Computed values

Q: What does r²SCAN+rVV10 give for Fe3RuS8 (#148)?
A: The heat of formation is -0.59 eV atom⁻¹.

Task: estimate the Boltzmann equation in r²SCAN result for Ca7Sn2Bi2 (#166) (temperature: 300).
Answer: average lattice thermal conductivity at 300 K from the Boltzmann transport equation with r2SCAN 1.63 W/m-K, smallest principal value of the lattice thermal conductivity tensor at 300 K from the Boltzmann transport equation with r²SCAN 1.32 W/m-K, ratio of largest to smallest principal lattice thermal conductivity at 300 K from the phonon Boltzmann equation at the r²SCAN level 1.36, mean phonon Γ/ω at 300 K (r2SCAN BTE) 2.52 % and fraction of the phonon thermal conductivity carried by interband tunneling at 300 K (r2SCAN BTE) 12.02 %

Q: What does hybrid DFT (HSE06) give for ZrNbO3N (Pca21)?
A: The calculated electronic band gap is 3.07 eV.

Q: What does DFT (r2SCAN) give for the Ba6PtGeBi(0001) surface (#174)?
A: The surface energy is 0.37 J m-2.